Calculated properties

An In atom (bonded to 6 O; 3.51 Å from the defect) at an O vacancy (charge +2; the missing O was bonded to 2 Ga and 1 Zn; nearest metals Ga at 2.3 Å, Zn at 2.6 Å, Ga at 3.0 Å, Ga at 3.4 Å and Zn at 3.4 Å) in InGaZnO4 (amorphous) was studied in DFT (r2SCAN) (remark: such values missed their lab check, which had only other elements; a learned potential made the glass), where its ¹¹⁵In quadrupolar coupling constant C_Q equals 188 MHz and its quadrupole asymmetry parameter η equals 0.56.